low-density amorphous InGaZnO4 (4.75 g/cm³), O atom (neighbours Ga at 1.83 Å (which has 4 O), Ga at 1.84 Å (4 O), Zn at 2.03 Å (4 O)), sample 2, generated by quenching, no defect introduced, smeared by 1 eV, energy axis anchored to the peak position measured for ZnO by r²SCAN with a full core hole (remark: such values missed their lab check; a learned potential made the glass) => onset of the O K-edge absorption (where the cross-section reaches 0.25 Mb) 532.73 eV, centroid of the O K-edge absorption (over 528 to 548 eV) 538.45 eV, peak energy of the O K-edge absorption (the only peak) 535.2 eV